Computed values

| formula | case | functional | remark | net Bader charge of the ruthenium atom in the ground state [e] | Bader charge on Ru in the core-hole state, including the charge of the hole [e] |
|---|---|---|---|---|---|
| Ru(0001) (clean surface) | surface Ru atom (bonded to 9 Ru, and to Mo of the adsorbate; 0.1 Å below the adsorbate-free surface's top heavy atom) beside the adsorbed product of the step MoOCl4 → MoOCl3* + Cl*, coverage 0.99 per nm² | r²SCAN on r²SCAN+rVV10 geometries | the product may have lower forms | -0.03 | -0.34 |
| bare RuAl(110) | surface Ru atom (bonded to 6 Al and 4 Ru, and to Ge and Cl of the adsorbate; 0.2 Å above the adsorbate-free surface's top heavy atom) beside reacted GeCl4 (split into ClGe (on Ru) and 3 × Cl (on Al and Ru)), coverage 1.00 per nm² | r²SCAN on r²SCAN+rVV10 geometries | other products may be lower | -1.42 | -1.31 |